First-principles data

YAl3P3N (Cm) by SCAN (remark: doubtful: it includes the strain energy of another functional's geometry) → formation energy referenced to the Cm phases of YAl3N4 and YAl3P4 -86.01 meV atom⁻¹